DFT results

Compound & Space group & Case & Functional & Result \\
\hline
SnAgAu2 & P-6m2, No. 187 & +1.6% biaxial strain in the (0001) plane & SevenNet-l3i5 (machine-learned potential) & energy relative to the unstrained cell 3.141 meV/atom; mean in-plane stress, positive in tension 1.393 GPa \\
ordered Zr0.5Ti0.5Ge & Pmmn, No. 59 & - & GGA-PBEsol & energy of formation -0.61 eV per atom \\
SnPb4Se5 & I4/mmm, No. 139 & +2.4% biaxial strain in the (001) plane & HSE & theoretical band gap 0.46 eV \\
ordered Ta0.75Nb0.25C & Cmmm, No. 65 & - & GGA-PBE & energy of formation -0.64 eV per atom \\
nickeline (NiAs) & - & -2% biaxial strain in the (0001) plane & GGA-PBE & density of states within about 0.2 eV of the Fermi level 0.538 states/eV per atom; mean in-plane stress, positive in tension -4.412 GPa \\
AgK5S3 & P-62m, No. 189 & - & SevenNet-l3i5 (machine-learned potential) & volume 34.3 Å³ per atom \\
HfZrSiPd & Pm, No. 6 & - & r²SCAN & energy of formation -0.69 eV per atom \\
Cd2MgS2Se & P3m1, No. 156 & -2.4% biaxial strain in the (11-20) plane, other dimensions held & HSE06@PBE & theoretical smallest direct gap 2.079 eV \\
NaSb2 & C2/m, No. 12 & - & DFT-LDA & energy of formation -0.16 eV per atom \\
InOCl & - & nanosheet, +1.2% biaxial strain in its plane & HSE & ionization potential 8.79 eV \\
GaIn2ScO6 & R3, No. 146 & -3% biaxial strain in the (0001) plane & GGA-PBEsol & energy relative to the unstrained cell 23.69 meV/atom; mean in-plane stress, positive in tension -11.05 GPa \\
Al2InN3 & Cmc21, No. 36 & -1.5% uniaxial strain along [001] & PET-OMat-S (machine-learned potential) & energy relative to the unstrained cell 1.925 meV/atom; uniaxial stress, positive in tension -3.305 GPa \\